Simulation summary

| formula | symmetry | system | functional | result |
|---|---|---|---|---|
| Ca2Rh3Cu | R-3m, #166 | - | r2SCAN+rVV10 | electronic density of states near the Fermi level (within about 0.2 eV) 0.895 states/eV per atom |
| VCu3 | Pm-3m, #221 | fixed VIr3 cell | HSE06 | electronic density of states near the Fermi level (within about 0.2 eV) 0.236 states/eV per atom; degree of spin polarisation around EF -14.76 %; largest on-site spin moment 2.808 μ_B |
| ordered Zr0.5Ti0.5Te2 | C2/m, #12 | under uniaxial strain of +1.2% in the [100] direction | HSE06+D3(BJ) | electronic density of states near the Fermi level (within about 0.2 eV) 0.224 states/eV per atom |
| marcasite-type NiSe2 | Pnnm | - | r2SCAN+rVV10 | electronic density of states near the Fermi level (within about 0.2 eV) 0.593 states/eV per atom |
| Ta3MoGa2C2 | P3m1, #156 | - | r2SCAN+SOC | electronic density of states near the Fermi level (within about 0.2 eV) 0.408 states/eV per atom |
| Ta2SiGe | P2/m | - | r²SCAN | electronic density of states near the Fermi level (within about 0.2 eV) 0.392 states/eV per atom; Fermi-surface average of vF 7.957 10⁵ m/s |
| C15 ScNi2 | - | - | r²SCAN | electronic density of states near the Fermi level (within about 0.2 eV) 0.685 states/eV per atom; orientationally averaged unscreened plasma frequency 3.444 eV; direction-averaged ρλ 13.95 10⁻¹⁶ Ω m² |
| ZnSe | Fm-3m | +2% biaxial strain in the (001) plane | r²SCAN | electronic density of states near the Fermi level (within about 0.2 eV) 0.280 states/eV per atom; Fermi-surface average of vF 4.033 10⁵ m/s; energy difference ΔE with respect to the unstrained lattice 5.797 meV per atom; mean in-plane stress (negative in compression) 2.363 GPa |